compound, space group, method, result
B4 Os5 Sc2, "Pbam, orthorhombic", DFT (r2SCAN), incompressibility 295 GPa
C6H20CuNiO16, "P-1, triclinic", r²SCAN+U+rVV10, hole effective mass m_h* at 21° from [100] 14 m0; effective mass of holes in a direction inclined at 8° to [110] 17 m0
Al1 Hf1 Ru1, "P-62m, hexagonal", DFT (r2SCAN), perceptual lightness L* 76; a* coordinate in CIELAB color space -1; CIELAB b* 0.00; chroma C* 1
Cd2 Na3 O6 Os1, "C2/m, monoclinic", DFT (r2SCAN), "b-axis hole mass m_h,b 1.7 m0; hole effective mass along the a axis 4.6 m0; effective hole mass along the ab-plane normal 28 m0"